| formula | system | theory | remark | result |
|---|---|---|---|---|
| a-InGaZnO4 cooled at a rate of 270 × 10¹² K/s | O atom (neighbours Zn at 1.90 Å (which has 4 O), Zn at 1.97 Å (4 O), Zn at 2.01 Å (4 O), In at 2.27 Å (6 O)), defect-free quenched configuration #3, spectral broadening 1 eV, measured ZnO peak used as the energy calibration standard | r2SCAN with half a core hole | such values missed their lab check; a learned potential made the glass | O K-edge absorption onset at a cross section of 0.25 Mb 532.08 eV; center of gravity of the O K-edge absorption from 528 to 548 eV 538.66 eV; energy of the 1st of 3 peaks in the oxygen K-edge X-ray absorption spectrum 535.7 eV; energy of the 2nd of 3 maxima in the oxygen K-edge X-ray absorption spectrum 538.7 eV; energy of the 3rd of 3 peaks in the O K-edge XAS spectrum 544.0 eV |
| amorphous indium gallium zinc oxide with an atomic ratio of In:Ga:Zn = 1:3:6 | O atom (neighbours Ga at 1.88 Å (which has 4 O), Zn at 1.93 Å (4 O), Zn at 1.96 Å (4 O)), defect-free quenched configuration #3, spectral broadening 1 eV, measured ZnO peak used as the energy calibration standard | LAK with a full core hole on r2SCAN geometries | such values missed their lab check; a learned potential made the glass | O K-edge absorption onset at a cross section of 0.25 Mb 532.32 eV; center of gravity of the O K-edge absorption from 528 to 548 eV 538.23 eV; O K-edge absorption peak energy (single peak) 535.2 eV |